Calculated properties

Crystal, System, Theory, Remark, Largest Mo-P bond length inside the adsorbate [angstrom], Largest F-P bond length inside the adsorbate [angstrom]
Mo(PF3)6* on Si-terminated tetragonal MoSi2(112) precovered with 15.7 Si*/nm², slab area 1.65 × 10⁻¹⁴ cm² per cell, rev-vdW-DF2, the surface itself rearranges; the layer rearranges into a lower form than its reference; the search may have missed a lower arrangement of the layer; the layer is metastable, 2.38, 1.58